formula  symmetry  system  functional  remark  result  experimental value
InGa2N2As  P3m1  (11-20) surface, 5.3 Å film  r2SCAN  -  valence band maximum below the vacuum level 5.1 eV  -
orthorhombic La<sub>5</sub>CoAu<sub>2</sub>  Pbam  -  MACE-MPA-0 (machine-learned potential)  doubtful: it relaxed to a cell whose proportions differ from the given one's by over 8%  enthalpy of formation -0.5 eV per atom  -
(110)-oriented tetragonal FeCoPt surface  I4mm  7.6 Å thick film  HSEsol  -  computed energy band gap 0.0 eV  -
rutile SnO<sub>2</sub>  P4<sub>2</sub>/mnm  tin-site cobalt, substituted fraction x = 1/8  HSE06  -  computed largest spacing between adjacent energy levels near the Fermi level 1.541 eV; computed energy gap between occupied and unoccupied states 1.541 eV; total spin moment per cell 1 μB; highest spin moment of any atom 1.139 μB  undoped SnO2 (rutile, P42/mnm): band gap = 3.5 eV
Ca<sub>5</sub>Zn<sub>4</sub>Ge  -  (110) slab, ~10 Å thick, indexed on the ordered crystal's axes, outermost Ca replaced by Li  HSE06  -  density of states N(E) averaged over approximately E<sub>F</sub> ± 0.2 eV 0.359 states/eV per atom  -
(110)-oriented tetragonal Fe<sub>3</sub>AlSi<sub>2</sub> surface  P4/mmm  3.9 Å thick film  HSE06  -  work function φ 4.4 eV  -
orthorhombic Hf<sub>2</sub>TiNbSi<sub>8</sub>  C222  hafnium-site scandium, substituted fraction x = 1/8  PBEsol  -  substitution energy 0.4 eV  -
(100)-oriented tetragonal In<sub>2</sub>TeS<sub>4</sub> surface  I4/m  3.6 Å thick film  r2SCAN  -  work function φ 6.4 eV  -
Ir2O2F3  C2/c  (001) surface, 13.6 Å film  r2SCAN  -  density of states N(E) averaged over approximately E<sub>F</sub> ± 0.2 eV 0.460 states/eV per atom  -
D024 TiPd<sub>3</sub>  -  titanium-site manganese (site 2 of 2), substituted fraction x = 1/12  SevenNet-0 (machine-learned potential)  -  substitution energy 1.4 eV  -
triclinic In<sub>4</sub>Ga<sub>2</sub>N<sub>5</sub>As  P1  gallium-site lead (4-fold site), substituted fraction x = 1/4  LDA  doubtful: it includes the strain energy of another functional's geometry  substitution energy 1.9 eV  -
monoclinic ordered IrPt<sub>3</sub>Ge<sub>0.5</sub>Si<sub>3.5</sub>  Pm  neutral platinum interstitial, 32-site supercell, all Δμ = 0 relative to the elemental phases  PET-OMat-S (machine-learned potential)  -  energy of formation 1.9 eV  -
(001)-oriented monoclinic CoPS surface  P2<sub>1</sub>/c  13.3 Å thick film  r2SCAN  -  computed energy band gap 0.2 eV  bulk CoPS (pyrite-type derivative, tetragonal): band gap = 0.4 eV (298 K)
monoclinic ordered Cd<sub>0.6</sub>Hg<sub>0.4</sub>S<sub>0.6</sub>Se<sub>0.4</sub>  C2  mercury-site thallium, substituted fraction x = 1/6  r2SCAN  -  cell length a 13.46 Å; unit-cell parameter b 6.021 Å; lattice parameter c 9.539 Å; average nearest-neighbor distance at the 4-coordinate dopant site 2.756 Å; relative change in volume per atom 1.490 %  -
CuInS2  R3m  neutral Cu-on-In antisite, 28-atom cell, from the pure elements  SevenNet-0 (machine-learned potential)  -  energy of formation 0.5 eV  -
rhombohedral MnCN<sub>2</sub>  R-3m  nitrogen-site germanium, substituted fraction x = 1/16  HSE06  doubtful: it includes the strain energy of another functional's geometry  substitution energy 5.4 eV  -